Computed values

- interstitial As at the Σ5 (001) twist grain boundary in diamond-cubic Si, charge state q = 0, one solute per 1.48 nm² of boundary: HSE06 (remark: not checked against measurements) energy change on moving the solute from an interstitial site in bulk Si to the most stable segregation site -2.12 eV